Calculated properties

PBEsol at r2SCAN's lattice predicts that the H_i–V_Hf complex in ferroelectric orthorhombic hafnium dioxide (charge -1, C1 symmetry, local vibrational mode: the highest of 3, mainly a stretch of O-H) has an ω_harm of 3262 cm^-1.
rev-vdW-DF2 predicts that the band of the O-H stretch of hydrogen-bonded OH bonded to Si (one mode per cell) at the reacting site after the step O-HfCl3* + iPrOH → O-HfCl2(OiPr)* + HCl (earlier: HfCl4 binds at O-H and loses Cl as HCl) on low-cristobalite SiO2(101) (single-silanol coverage: 4.9 nm⁻²) (simulation cell of 1.6 nm²) (remark: such values missed their lab check in r2SCAN+rVV10; the product may have lower forms) has a harmonic vibrational wavenumber ν̃ of 3419 cm^-1.
r2SCAN+rVV10 gives the band of the antisymmetric C-H stretch of CH3 bonded to C (12 modes per cell) at the reacting site after the step Si-H* + Hf(NEt2)4 → Si-Hf(NEt2)3* + HNEt2 on Si(100)-(2×1):H with one H bonded to each Si of every dimer (simulation cell of 1.2 nm²) (remark: the product may have lower forms) a harmonic vibrational frequency (intensity-weighted average) of 3095 cm^-1, a band position with Morse anharmonic correction of 2966 cm^-1 and a harmonic wavenumber after deuteration (H → D) of 2292 cm^-1.
PBEsol gives the band of the C-N stretch of N bonded to C and Mo (mixed with the Mo-N stretch of N bonded to C and Mo; the higher in wavenumber of 2 such; one mode per cell) at the reacting site after the step N-H* + Mo(NtBu)2(NMe2)2 → N-Mo(NtBu)2(NMe2)* + HNMe2 on β-Si3N4(0001) with 6.0 NH2/nm² and 6.0 NH/nm² (simulation cell of 1.5 nm²) (remark: such values missed their lab check in r2SCAN+rVV10; the product may have lower forms) a harmonic vibrational wavenumber ν̃ of 1266 cm^-1.
rev-vdW-DF2 predicts that the band of the O-H stretch of OH bonded to Ga (2 modes per cell) on (3 OH + H2O)/GaN(0001) with one adsorbate atop every surface Ga (simulation cell of 1.0 nm²) (remark: the slab has an unscreened polarization field) has a harmonic vibrational frequency (intensity-weighted average) of 3619 cm^-1.
PBEsol gives the band of the Ga-O stretch of OH bonded to Ga (one mode per cell) at the reacting site before the step O-SiH2(NHtBu)* + H2O → O-SiH2(OH)* + tBuNH2 (earlier: SiH2(NHtBu)2 binds at O-H and loses NHtBu as tBuNH2) on amorphous InGaZnO4 slab bearing 6.9 OH per square nanometer of surface (simulation cell of 1.2 nm²) (remark: such values missed their lab check in r2SCAN+rVV10; one small patch, and a learned potential made the glass) a harmonic vibrational wavenumber ν̃ of 598 cm^-1.
r2SCAN+rVV10 gives the band of the antisymmetric stretch of H bonded to Ru and Si (mixed with the bend of SiH bonded to three Ru; symmetric stretch of H bonded to Ru and Si; one mode per cell) at the reacting site before the step SiH3* → SiH2* + H* (earlier: SiH4 dissociates at its bond to H) on clean Ru(0001) (simulation cell of 1.0 nm²) (remark: such values missed their lab check in r2SCAN+rVV10; other bonds also changed, which the equation doesn't show) a harmonic vibrational wavenumber ν̃ of 712 cm^-1 and a harmonic wavenumber after deuteration (H → D) of 522 cm^-1.
r2SCAN gives the O_i–Mg_Si complex in 4H-carborundum (4H polytype, charge -1, Cs symmetry, local vibrational mode: the 2nd highest of 2, mostly of atoms other than the defect's O) an ω_harm of 1014 cm^-1 and a wavenumber ν̃ in the harmonic approximation (C-13 rather than C-12 at a site 1.36 Å away from the defect's O) of 984 cm^-1.